According to r2SCAN-D4//ωB97X-D3(BJ), the gas-phase EI fragmentation pathway ClF3 + e⁻ → ClF2 + F⁺ + 2e⁻ (remark: not checked against measurements) has a 0 K thermochemical threshold energy of 19.48 eV.

According to DLPNO-CCSD(T)/CBS//B3LYP-D4 plus ωB97M-V/SMD solvation, the aqueous reaction with reactants HF and GeH(GeH3)(SiH3)2 and products GeHF(GeH3)(SiH3) and SiH4 (in pure water, 1 M undissociated molecules, continuum solvation only) (remark: checked against only a few measurements; the continuum hydrates HF too weakly) has a ΔG of reaction (25 °C) of -16.2 kJ mol⁻¹.

According to RPBE//rev-vdW-DF2, SiH* dissociation to H* and Si* on the Ru(10-11) surface (remark: not checked against measurements) has an energy of reaction with all species adsorbed separately of -0.23 eV.

At the rev-vdW-DF2 level, CH3CH2CH(ads) → CH3CH2C(ads) + H(ads) on NiSi(111) with mixed Ni/Si termination shows a TS C···H distance (bond cleavage) of 1.76 Å, a magnitude of the TS imaginary frequency with the slab atoms held fixed of 1047 cm^-1, a net charge on the adsorbate at the saddle point (Bader partitioning) of -1.70 e and a zero-point vibrational energy correction to the forward reaction barrier of -0.17 eV.

At the harmonic transition-state theory on rev-vdW-DF2 level, the elementary step cyclo[C(CHCH3)CHCHCHCH]* + O* -> cyclo[C(CHCH2)CHCHCHCH]* + OH* on the Ir(111) surface (remark: this method missed its lab check on barriers; a lower path, on which other bonds change too, may exist) shows a log10 k_fwd (s⁻¹ per site, unit coverages) at 200 °C of -2.3, a log10 k_fwd (s⁻¹ per site, unit coverages) at 300 °C of 0.5, a log10 k_fwd (s⁻¹ per site, unit coverages) at 400 °C of 2.4 and a log10(k_rev/s⁻¹) at 300 °C, per site at unit coverages of 1.9.

At the rev-vdW-DF2 level, Al(C2H5)Cl on Al/Ni-terminated NiAl(110) shows a Bader charge on the adsorbate (net) of 0.30 e, a work-function difference between the surface with and without the adsorbate, one adsorbate per 0.94 nm² of -0.13 eV and a largest harmonic frequency of the adsorbed species of 2973 cm^-1.

At the rev-vdW-DF2//r2SCAN+rVV10 level, tris(acetylacetonato)ruthenium adsorbed on a full inhibitor layer of (dimethylamino)trimethylsilane (bound by SiMe3(NMe2) + H* → SiC3H9* + C2H7N; 2.8 per nm²), less one molecule per cell, on a-SiO2 with a surface OH coverage of 4.1 per nm² (1.45 nm² surface unit cell) (remark: not checked against measurements; crowded by its periodic images; one patch of a glass that a learned potential made; the slab has a lower form) shows an adsorption energy for molecular (undissociated) adsorption, negative if favourable of -0.78 eV.

According to r2SCAN+rVV10, a single Cu adatom on bare wurtzite ZnO(10-10) (remark: this method missed its lab check on metal adatoms) has an adsorption energy referenced to the isolated gas-phase atom (negative if bound) of -2.105 eV.

According to optB88-vdW//rev-vdW-DF2, SiFI(ads) → SiI(ads) + F(ads) on CoSi(100) with mixed Co/Si termination (remark: the same calculation in rev-vdW-DF2 missed its lab check) has an E_a from the adsorbed reactant of 0.72 eV.

At the r2SCAN ΔSCF on r2SCAN+rVV10 geometries level, an O atom (bonded to N) of gaseous nitrosyl fluoride (FNO) (free gas-phase molecule) shows an O 1s CEBE (vs. vacuum, calibrated to one measured line) of 543.78 eV, an E_B(O 1s) − E_B(O 1s of O bonded to 2 H in gas-phase H2O) of 3.88 eV, an initial-state term of ΔE_B(O 1s) relative to O attached to 2 H in H2O gas of 4.48 eV and a final-state relaxation contribution to the O 1s chemical shift from oxygen bonded to 2 hydrogen atoms in the free H2O molecule of -0.60 eV.

At the optB88-vdW//rev-vdW-DF2 level, the reaction Co(acac)3(g) + 2 SiH4(g) → CoSi2(s) + 2 CH3CCH(g) + 3 CH2CO(g) + 3 CO(g) + 15/2 H2(g) (acac: acetylacetonate) (remark: this method missed its lab check, putting depositions too far uphill) shows a reaction energy without zero-point or thermal corrections of 11.99 eV, a reaction free energy at 200 °C with each gas at 1 bar of 1.57 eV, a reaction free energy at 300 °C with each gas at 1 bar of -0.28 eV and a reaction free energy at 400 °C with each gas at 1 bar of -2.13 eV.

At the RPBE-D3//r2SCAN+rVV10 level, MoCl5 on hydroxylated α-Al2O3(0001) with 15.3 bridging OH per nm² (coverage 0.73 per nm², reacted: MoOHCl5 (with OH from the surface, unbound)) (remark: not checked against measurements; other products may be lower) shows an E_ads for reactive adsorption from the gas phase (negative if exothermic) of -1.24 eV.

At the r2SCAN+rVV10 level, Ag_4 cluster on monolayer WS2 (unreacted with the surface) (remark: this method missed its lab check) shows an energy of the heaped or upright form less the flat-lying form of -0.14 eV.

At the r2SCAN+rVV10//rev-vdW-DF2 level, solid Ca(C2H12B2N)2(dme) (C2H12B2N has SMILES [BH3-][N+]([BH3-])(C)C) (molecular crystal, SG P-1, 4 f.u./primitive cell) (remark: the same calculation in rev-vdW-DF2 missed its lab check on differences between like compounds) shows a ΔE_sub (static, no vibrations) of 122.8 kJ mol⁻¹ and a subl. enthalpy (298 K, ΔE_static − 2RT approximation) of 117.9 kJ mol⁻¹.

At the scalar-relativistic r2SCAN level, an isolated pair of neutral Al and Au atoms (lowest electronic state found, relative to the separate atoms) (remark: not checked against measurements) shows an interatomic potential energy U(r) at r = 1.2 Å of 48.54 eV, an interatomic potential energy U(r) at r = 1.3 Å of 30.03 eV, an interatomic potential energy U(r) at r = 1.4 Å of 18.12 eV, an interatomic potential energy U(r) at r = 1.5 Å of 10.34 eV, an interatomic potential energy U(r) at r = 1.6 Å of 5.214 eV and an interatomic potential energy U(r) at r = 1.8 Å of -0.406 eV.

At the ωB97M-V//ωB97X-D3(BJ) level, the gas-phase ion-pair formation e⁻ + NbOBr → NbBr⁺ + O⁻ + e⁻ (remark: not checked against measurements) shows a 0 K thermochemical threshold energy of 13.07 eV.

According to r2SCAN, HfO2 with the monoclinic P21/c structure, La acceptors on 6.25% of the cation sublattice, O-site vacancies (1.56%) providing charge compensation (on a (111) polar-phase template at +1% epitaxial strain, in its own energetically favored orientation, one Hf30La2O63 quasirandom configuration) (remark: not checked against measurements) has a one third of the trace of the static dielectric tensor at fixed strain of 19.4, a zero-frequency out-of-plane permittivity, strain-clamped, with long axis roughly 55° and twofold axis roughly 55° from the film normal and the normal in the obtuse monoclinic angle of 20.7, an ε_∞ (mean) of 4.69, a minimum principal static dielectric constant (clamped, constant strain) of 16.7, a second-largest principal static permittivity at constant strain of 20.2 and a largest principal static ε_r at constant strain of 21.3.

At the transition-state theory on HSE06-D3(BJ)//r2SCAN+rVV10 level, the reaction Si-H* + HfBr4 → Si-HfBr3* + HBr (ligand exchange on a hydrogen-ended surface) on Si(100)-(2×1), with one H on each dimer atom (1.18 nm² cell) (remark: not checked against measurements; the products lie above the transition state) shows a log10 of the gas-surface reaction rate in s⁻¹ per free site at a reactant gas pressure of 1 Torr and 100 °C of -10.5, a log10 of the gas-surface reaction rate in s⁻¹ per free site at a reactant gas pressure of 1 Torr and 200 °C of -8.0, a log10 of the gas-surface reaction rate in s⁻¹ per free site at a reactant gas pressure of 1 Torr and 300 °C of -6.4, a log10 of the gas-surface reaction rate in s⁻¹ per free site at a reactant gas pressure of 1 Torr and 400 °C of -5.2, a log k (base 10, s⁻¹) referenced to the adsorbed state, T = 100 °C of -7.8 and a log k (base 10, s⁻¹) referenced to the adsorbed state, T = 200 °C of -3.3.

According to DD-RSH-CAM, a titanium interstitial defect in alpha-antimony(III) telluride (remark: this charge state isn't settled) has a d_min(Ti–Te), q = +2 of 2.90 Å.

According to r2SCAN on HSE06 geometries, a chromium-on-indium substitution in cubic indium(III) oxide (0 charge state, spin-3/2, at the In site with 6 O neighbors at an average distance of 2.18 Å, near-S6 symmetry) has a total spin population on the Cr atoms of 2.87 electrons, a total spin population on the In atoms of 0.05 electrons and a total spin population on the O atoms of 0.08 electrons.

At the r2SCAN level, fluorine interstitial defect in a-In-Ga-O, In/Ga = 1/1 (total charge -1, fluoride configuration, first shell of F: 3 In at 2.17, 2.24 and 2.33 Å) (remark: a learned potential made the glass) shows a highest harmonic wavenumber of the defect with the host atoms frozen of 363 cm^-1 and an AIM charge q(F) of that atom of -0.80 e.

According to r2SCAN+rVV10//rev-vdW-DF2, the reaction Ru(CO)2* → Ru(CO)* + CO* on Al-terminated RuAl(100) (remark: the same calculation in rev-vdW-DF2 missed its lab check) has an E_a from the adsorbed reactant of 2.22 eV.

At the HSE06 on r2SCAN geometries level, an In atom (bonded to 6 O at 2.07 to 2.39 Å) in low-density amorphous InGaZnO4 (5.24 g/cm³) (pristine structure from quench run 6) (remark: such values missed their lab check, which had only other elements; a learned potential made the glass) shows a ¹¹⁵In NQCC (C_Q) of 231 MHz.

At the rev-vdW-DF2 level, CCHCCHCO* → CHCCHC* + CO* on Rh(111) shows a d_TS(C–C) of the breaking bond of 1.97 Å, a magnitude of the TS imaginary frequency with the slab atoms held fixed of 578 cm^-1, a net charge on the adsorbate at the saddle point (Bader partitioning) of -0.67 e and a zero-point vibrational energy correction to the forward reaction barrier of -0.08 eV.

At the DD-PBE0 on HSE06 geometries level, a zirconium self-interstitial in monoclinic zirconium dioxide (#14) (charge +3, spin 1/2, about C1 symmetry, nucleus: Zr with 7 O at 2.01 to 2.26 Å, 2.96 Å from the atom with the most spin) (remark: hardly checked against measurements for such a metal; much of the isotropic part may be the PAW potential's error; the isotropic part is numerically unsure by about 3 MHz; the orbital term is left out, and may be large; the isotropic part lacks core polarization) shows an isotropic hyperfine parameter a for zirconium-91 of 5.05 MHz.

According to transition-state theory on r2SCAN+rVV10, MoCl5 adsorbed on a full inhibitor layer of trimethoxy(propyl)silane (bound by Si(nPr)(OMe)3 + H* → SiC5H13O2* + CH4O; 2.0 per nm²) on amorphous TiO2 with 4.1 OH per nm² (1.46 nm² cell, gas at 10 Pa) (remark: not checked against measurements; one patch of a glass that a learned potential made; with estimated vibrations) has a log₁₀ of the equilibrium fractional surface coverage of the undissociated molecule at 400 °C, reactions excluded of -7.6.

At the HSE06 on r2SCAN geometries level, a Zn atom (neighbours O at 1.94, 1.96 and 1.97 Å; H at 1.74 Å; nearest metal Zn at 3.03 Å; 1.74 Å from the defect) at an O vacancy holding one H (charge +1; as H on metal; the missing O was bonded to 1 In and 3 Zn; nearest metals Zn at 1.9 Å, In at 2.1 Å, Zn at 2.3 Å, Zn at 2.8 Å and Zn at 3.2 Å) in amorphous In-Zn oxide (In:Zn = 1:3) (remark: such values missed their lab check; a learned potential made the glass) shows an electric quadrupole interaction constant C_Q(⁶⁷Zn) of 23.2 MHz and an EFG tensor asymmetry of 0.53.

At the HSE06 on r2SCAN geometries level, C substituting for In at the I2 intrinsic stacking fault on (0001) in hexagonal indium(III) nitride (#186) (defect charge of +1) (remark: not checked against measurements) shows a dopant segregation energy at the site closest to the fault plane, taken from the side of the polar fault with the lower dopant energy, negative values meaning segregation is favored of 0.344 eV and a dopant segregation energy at the most favorable site near the fault, taken from the side of the polar fault with the lower dopant energy, negative values meaning segregation is favored of -0.010 eV.

At the rev-vdW-DF2//r2SCAN+rVV10 level, the removal of one surface atom as TiF4(g) on TiN(111), with a full layer of O in the places of the next N, after adsorbing 6.5 F per nm² (surface unit cell of 0.93 nm²) (remark: not checked against measurements; a rebuilt layer, which a real surface needn't reach; an upper bound) shows an E_removal (easiest site found, any ligands from the surface) of 1.10 eV.

According to DD-r2SCAN, C on O's site in β-Ga2O3 (C2/m) (on the O site with 3 Ga neighbours at a mean 1.91 Å, net spin 0 μB at charge +4 and 1 μB at charge +3, in a metastable form at charge +4) (remark: it has rearranged away from the named sites; one charge is never the lowest (negative U); an unsure charge correction; the host also self-traps holes; such values missed their lab check) has a vertical emission energy for radiative hole capture at charge state +3 of 1.19 eV and a Franck-Condon photoionization energy for hole release from charge +4 of 4.45 eV.

At the scalar-relativistic r2SCAN level, a pair of neutral S and Ta atoms in vacuum (ΔE = E_pair − ΣE_atom, lowest electronic state identified) (remark: not checked against measurements; lacks spin-orbit coupling, which matters here) shows an interatomic potential energy U(r) at r = 0.9 Å of 197.2 eV, an interatomic potential energy U(r) at r = 1 Å of 123.4 eV, an interatomic potential energy U(r) at r = 1.1 Å of 78.06 eV, an interatomic potential energy U(r) at r = 1.2 Å of 49.40 eV, an interatomic potential energy U(r) at r = 1.3 Å of 30.64 eV and an interatomic potential energy U(r) at r = 1.4 Å of 17.37 eV.

At the ωB97M-V//ωB97X-D3(BJ) level, gaseous BS⁺ (triplet, cation of: boron monosulfide) (remark: the singlet is spin-contaminated, so the true gap is probably about twice this) shows a relative electronic energy of the singlet (triplet = 0) of 0.13 eV.